Simulation summary

Q: What does DFT-PBE give for the (100) surface of Sr2NiWO6 (I4/m) (5.6 Å film) (remark: not the ground state)?
A: The electron affinity χ is 3.52 eV.

Q: What does HSE06@PBE give for the (001) surface plane of orthorhombic perovskite strontium stannate (Pnma) (8.7 Å film)?
A: The electron affinity χ is 4.58 eV.

Task: estimate the DFT-PBE result for the (001) surface plane of ZnBi₂O₆ (P4₂/mnm) (19.9 Å film).
Answer: electron affinity χ 6.72 eV

Task: estimate the DFT-PBE result for the (100) surface plane of Ga₃As₂Sb (I-4m2) (8.2 Å film).
Answer: electron affinity χ 3.95 eV

Q: What does r2SCAN+rVV10 give for a two-dimensional crystal of germanium monoxide (P4/nmm) (1 layer)?
A: The electron affinity χ is 3.24 eV.

Q: What does DFT-PBE give for the (101) surface plane of tetragonal zirconium oxysulfide (P4/nmm) (9.3 Å film)?
A: The electron affinity χ is 3.99 eV.

Q: What does DFT-PBE give for the (101) surface of Bi2O2Se (I4/mmm) (11.2 Å film)?
A: The electron affinity χ is 3.23 eV.

Task: estimate the DFT-PBEsol result for the (11-20) surface of In3GaN4 (R3m) (5.2 Å film).
Answer: electron affinity χ 4.60 eV